amorphous InGaZnO4 (cooled at 3 K/ps), O atom (bonded to 2 Ga and 1 Zn; 3.34 Å from the defect) at an O vacancy holding one H (charge -1; as H on metal; the missing O was bonded to 1 Ga and 3 Zn; nearest metals Zn at 2.0 Å, Ga at 2.0 Å, In at 2.1 Å, Zn at 2.8 Å and Ga at 2.9 Å)
functional: LAK on r2SCAN geometries
remark: such values missed their lab check; a learned potential made the glass; metals trap two of the electrons, and in HSE06 such forms are almost never as stable as charge +1
¹⁷O quadrupole coupling C_Q (eQV_zz/h): 4.72 MHz